ScTiNiSi2 (C2/m) by r2SCAN => number of electrons in occupied 3d states per Sc atom 2.0, scandium 3d band centre (filled states only, Fermi level at zero) -2.33 eV, number of electrons in occupied 3d states per Ti atom 2.9, titanium 3d band centre (filled states only, Fermi level at zero) -1.51 eV, number of electrons in occupied 3d states per Ni atom 8.9, nickel 3d band centre (filled states only, Fermi level at zero) -2.46 eV
GaSb4F13 (I-4) by r2SCAN => valence-band separation Ev1 − Ev2 0.14 eV